Formula; Space group; Theory; Remark; Result
BaNiIr2; R3m, No. 160; r²SCAN; metallic, and in good metals electrons carry most of the heat; "bulk over shear modulus 2.78; longitudinal sound speed 3.77 km/s; transverse sound speed 1.86 km/s; mean sound speed 2.09 km/s; Debye temperature 220 K; minimum lattice thermal conductivity 0.52 W/(m K)"
Ca2IrPd3Ga4; P-4m2; r²SCAN; -; volume 18.6 Å³ per atom
Cs2CuSbCl6; Fm-3m; r2SCAN with spin–orbit coupling; -; "valence spin splitting 0.00 meV; valence spin splitting coefficient α 0.00 eV Å; conduction spin splitting 0.00 meV; conduction spin splitting coefficient α 0.00 eV Å"
Li3SrNbN3; R-3, No. 148; r²SCAN; -; "electron mass (in the ab plane) 2.5 m_e; electron mass (along c) 3.3 m_e"
Rb2BaTlAs2; Pmc21, No. 26; r2SCAN+rVV10; -; states at the Fermi level 0.27 per eV per atom
K2AgPbF8; P-1, No. 2; r²SCAN; -; "nearest neighbours (Ag–F) 2.00 Å; nearest neighbours (Pb–F) 2.05 Å; nearest neighbours (K–F) 2.56 Å"
B4H10; P21/c; r2SCAN+rVV10; -; distance to the next valence band 0.00 eV
BaSc4O6; Cmcm, No. 63; r²SCAN; -; "interband ε2 (0.5 eV) 16; interband ε2 (0.75 eV) 10; interband ε2 (1 eV) 12; interband ε2 (1.25 eV) 6.6; interband ε2 (1.5 eV) 3.4; interband ε2 (2 eV) 1.8"
BaAuAl2; R-3m, No. 166; r²SCAN; -; "width of hyperbolic range 0.00 eV; mean interband ε2 from 800 to 2500 nm 19"
Ti4FeCo5; P4/mmm; r²SCAN; -; "interband ε2 (3 eV) 28; interband ε2 (5 eV) 8.2"
La2Ni3AlSi4; P-4m2, No. 115; r²SCAN; -; "colour CIELAB (L*) 73; colour CIELAB (a*) 2; colour CIELAB (b*) 0.00; colour CIELAB (C*) 2"
MgZn2Al6; C2/m, No. 12; r²SCAN; -; volume 16.3 Å³ per atom
Ni3Cu; I4/mmm, No. 139; r²SCAN; -; "reflectance (450 nm) 63 %; reflectance (550 nm) 66 %; reflectance (633 nm) 69 %; reflectance (650 nm) 70 %"
La2Ir5AlB2; P4/mbm, No. 127; r²SCAN; -; resistivity times mean free path along worst axis 32.8 ×10⁻¹⁶ Ω m²
chalcopyrite CuAlS2; -; r2SCAN shifted to the HSE06 gap; -; "onset of direct absorption at 1 per μm 3.35 eV; calculated onset above band gap 0.19 eV; onset of direct absorption at 10 per μm 4.16 eV; direct absorption at 589 nm 0.00 per μm; efficiency of an ideal solar cell 0.5 μm thick by direct absorption 2.1 %"
Sr2CdZn4Sn3; P-4m2, No. 115; r²SCAN; -; "nearest neighbours (Zn–Sn) 2.64 Å; nearest neighbours (Cd–Zn) 2.77 Å; nearest neighbours (Sr–Sn) 3.45 Å"